First-principles data

## NiIrFeNb (Pmmm), (001) in-plane biaxial strain of -1.5%
PET-OMat-S (machine-learned potential) results
ΔE vs. the undeformed cell: 4.654 meV per atom
average in-plane stress (tensile positive): -3.600 GPa

## 9R-BaGeO3 (R-3m)
rigid-ion Morse (force field) results
bulk modulus: 132 GPa

## CrSrO2 (P4/mmm), (100) in-plane biaxial strain of +1%
DFT (PBEsol) results
net spin moment: 0.0 Bohr magnetons per atom

## Ti3YN4 (P63/mmc)
PBEsol+DMFT results
largest screened d-shell local moment in the paramagnetic phase: 0.100 μB
max. d-shell μ_inst: 1.413 μB
QP mass enhancement: 1.151

## AlFe (Pm-3m)
r2SCAN meta-GGA results
net spin moment: 0.4 Bohr magnetons per atom

## Sn3Ge12Si (P3m1)
MACE-MPA-0 (machine-learned potential) results
remark: without LO-TO splitting
highest Γ-point phonon frequency: 324 cm-1

## In2Cu2AgNi (P3m1)
DFT (PBEsol) results
elastic constant C33: 223.3 GPa
elastic constant C44: 33.79 GPa
Poisson's ratio (Hill): 0.355
v_L (polycrystal): 4.277 km/s
transverse wave speed c_T in a polycrystalline solid: 2.026 km/s
Debye temperature (elastic): 274.8 K

## CdZnTi4 (Pmmn)
HSE06 hybrid DFT results
bulk modulus: 102 GPa